Computed values

formula; space group; system; theory; remark; result
V3N2; #167; F(i); r2SCAN; -; "binding energy of one added F atom 1.20 eV; volume that one added F atom takes up 5.6 Å³; change of the cell's net moment with one F atom added 1.93 μB"
Ge2SbTe4; C2/m; interstitial F; r2SCAN+rVV10; with the framework broken; binding energy of one added F atom 2.64 eV
Ru2Si3; Pbcn; interstitial F; r2SCAN; -; "binding energy of one added F atom -0.21 eV; volume that one added F atom takes up 10.3 Å³; change of the cell's net moment with one F atom added 1 μB"
HgBiAs; #156; F(i); r2SCAN+rVV10; with the framework broken; binding energy of one added F atom 2.47 eV
SrAl2O4; P21; interstitial F; r2SCAN; -; "binding energy of one added F atom 1.11 eV; volume that one added F atom takes up 2.7 Å³; change of the cell's net moment with one F atom added 1 μB"
Hf4CO; P21/c; interstitial F; r2SCAN; -; "binding energy of one added F atom 3.14 eV; volume that one added F atom takes up 8.4 Å³; change of the cell's net moment with one F atom added 0.00 μB"
Ba2Zn2P3; #12; F(i); r2SCAN+rVV10; may include the filling of a band; binding energy of one added F atom 4.04 eV
V4SiC2; #63; F(i); r2SCAN; -; "binding energy of one added F atom 0.31 eV; volume that one added F atom takes up 10.0 Å³; change of the cell's net moment with one F atom added 0.00 μB"